First-principles data

## buckled-dimer Si0.5Ge0.5(100)p(2×2) surface without adsorbates, surface Ge atom (bonded to 2 Ge and Si, and to O and Ru of the adsorbate; 2.7 Å below the adsorbate-free surface's top heavy atom) beside reacted RuO4 (split into ORu (on Ge and Si), 2 × O (on Ge and Si) and O (on Si)), adsorbed at an areal density of 0.82/nm²
PBEsol ΔSCF on r2SCAN+rVV10 geometries results
remark: its lab check passed, but had no case like this; one random arrangement of the alloy; a 3p hole stands in for the 3d one; other products may be lower
EB(Ge 3d5/2) (adsorbate-free surface E_vac = 0, calibrated to one experimental line): 34.44 eV
germanium 3d5/2 core-electron binding energy shift (ΔCEBE) from the same level in the substrate: 0.52 eV